When Zr4RhPd3 in No. 6 is calculated with r²SCAN, the 400–700 nm absorption cross section per volume of a sphere in water in the small-particle limit is 15 μm²/μm³ and the 700–1350 nm absorption cross section per volume of a sphere in water in the small-particle limit is 5.1 μm²/μm³.
We ran r²SCAN on Mn3NiRh4 in No. 47 and found that its 400–700 nm absorption cross section per volume of a sphere in water in the small-particle limit is 9.1 μm²/μm³ and its 700–1350 nm absorption cross section per volume of a sphere in water in the small-particle limit is 3.9 μm²/μm³.
We ran r²SCAN on NbIr3Al2 in No. 123 and found that its 400–700 nm absorption cross section per volume of a sphere in water in the small-particle limit is 11 μm²/μm³ and its 700–1350 nm absorption cross section per volume of a sphere in water in the small-particle limit is 8.4 μm²/μm³.
We ran r²SCAN on La2Au7Al12 in No. 147 and found that its 400–700 nm absorption cross section per volume of a sphere in water in the small-particle limit is 14 μm²/μm³ and its 700–1350 nm absorption cross section per volume of a sphere in water in the small-particle limit is 4.7 μm²/μm³.
We ran r²SCAN on Mg5In2Ga in No. 139 and found that its 400–700 nm absorption cross section per volume of a sphere in water in the small-particle limit is 6.0 μm²/μm³ and its 700–1350 nm absorption cross section per volume of a sphere in water in the small-particle limit is 1.9 μm²/μm³.
We ran r²SCAN on MgZn6Ga6 in No. 191 and found that its 400–700 nm absorption cross section per volume of a sphere in water in the small-particle limit is 3.9 μm²/μm³ and its 700–1350 nm absorption cross section per volume of a sphere in water in the small-particle limit is 1.2 μm²/μm³.
We ran r²SCAN on Ni5InSe in No. 123 and found that its 400–700 nm absorption cross section per volume of a sphere in water in the small-particle limit is 23 μm²/μm³ and its 700–1350 nm absorption cross section per volume of a sphere in water in the small-particle limit is 3.9 μm²/μm³.
We ran r²SCAN on Nb3Ru5B2 in No. 127 and found that its 400–700 nm absorption cross section per volume of a sphere in water in the small-particle limit is 5.8 μm²/μm³ and its 700–1350 nm absorption cross section per volume of a sphere in water in the small-particle limit is 1.8 μm²/μm³.
We ran r²SCAN on Sc7In in No. 225 and found that its 400–700 nm absorption cross section per volume of a sphere in water in the small-particle limit is 25 μm²/μm³ and its 700–1350 nm absorption cross section per volume of a sphere in water in the small-particle limit is 5.5 μm²/μm³.
We ran r²SCAN on CrMnIr6 in No. 123 and found that its 400–700 nm absorption cross section per volume of a sphere in water in the small-particle limit is 6.9 μm²/μm³ and its 700–1350 nm absorption cross section per volume of a sphere in water in the small-particle limit is 3.3 μm²/μm³.
We ran r²SCAN on Ta4NbGeB2 in I4/mcm and found that its 400–700 nm absorption cross section per volume of a sphere in water in the small-particle limit is 13 μm²/μm³ and its 700–1350 nm absorption cross section per volume of a sphere in water in the small-particle limit is 4.3 μm²/μm³.
We ran r²SCAN on Sc2RuAg in No. 123 and found that its 400–700 nm absorption cross section per volume of a sphere in water in the small-particle limit is 19 μm²/μm³ and its 700–1350 nm absorption cross section per volume of a sphere in water in the small-particle limit is 5.7 μm²/μm³.
When Y2Ru2Al in No. 15 is calculated with r²SCAN, the 400–700 nm absorption cross section per volume of a sphere in water in the small-particle limit is 13 μm²/μm³ and the 700–1350 nm absorption cross section per volume of a sphere in water in the small-particle limit is 4.4 μm²/μm³.
We ran r²SCAN on LaPdAg in No. 62 and found that its 400–700 nm absorption cross section per volume of a sphere in water in the small-particle limit is 19 μm²/μm³ and its 700–1350 nm absorption cross section per volume of a sphere in water in the small-particle limit is 7.2 μm²/μm³.
When BaPd2Au in No. 166 is calculated with r²SCAN, the 400–700 nm absorption cross section per volume of a sphere in water in the small-particle limit is 23 μm²/μm³ and the 700–1350 nm absorption cross section per volume of a sphere in water in the small-particle limit is 5.3 μm²/μm³.
When Rb2PtI5 in Cmmm is calculated with r2SCAN+rVV10, the 400–700 nm absorption cross section per volume of a sphere in water in the small-particle limit is 10 μm²/μm³ and the 700–1350 nm absorption cross section per volume of a sphere in water in the small-particle limit is 17 μm²/μm³.
We ran r²SCAN on CaRhZn in Pnma and found that its 400–700 nm absorption cross section per volume of a sphere in water in the small-particle limit is 19 μm²/μm³ and its 700–1350 nm absorption cross section per volume of a sphere in water in the small-particle limit is 5.9 μm²/μm³.
When YAuZn4 in P-6m2 is calculated with r²SCAN, the 400–700 nm absorption cross section per volume of a sphere in water in the small-particle limit is 15 μm²/μm³ and the 700–1350 nm absorption cross section per volume of a sphere in water in the small-particle limit is 6.4 μm²/μm³.
We ran r²SCAN on VNi6Ga in P4/mmm and found that its 400–700 nm absorption cross section per volume of a sphere in water in the small-particle limit is 11 μm²/μm³ and its 700–1350 nm absorption cross section per volume of a sphere in water in the small-particle limit is 2.0 μm²/μm³.
We ran r²SCAN on DyNi2Si2 in No. 139 and found that its 400–700 nm absorption cross section per volume of a sphere in water in the small-particle limit is 22 μm²/μm³ and its 700–1350 nm absorption cross section per volume of a sphere in water in the small-particle limit is 7.1 μm²/μm³.
When BaCd2F7 in I4/mmm is calculated with r²SCAN, the 400–700 nm absorption cross section per volume of a sphere in water in the small-particle limit is 2.3 μm²/μm³ and the 700–1350 nm absorption cross section per volume of a sphere in water in the small-particle limit is 14 μm²/μm³.
When LaFeCoC2 in No. 119 is calculated with r²SCAN, the 400–700 nm absorption cross section per volume of a sphere in water in the small-particle limit is 18 μm²/μm³ and the 700–1350 nm absorption cross section per volume of a sphere in water in the small-particle limit is 5.5 μm²/μm³.
We ran r²SCAN on Zr3BS2 in No. 12 and found that its 400–700 nm absorption cross section per volume of a sphere in water in the small-particle limit is 18 μm²/μm³ and its 700–1350 nm absorption cross section per volume of a sphere in water in the small-particle limit is 6.8 μm²/μm³.
When Y2CuS4 in No. 11 is calculated with r²SCAN, the 400–700 nm absorption cross section per volume of a sphere in water in the small-particle limit is 8.7 μm²/μm³ and the 700–1350 nm absorption cross section per volume of a sphere in water in the small-particle limit is 8.4 μm²/μm³.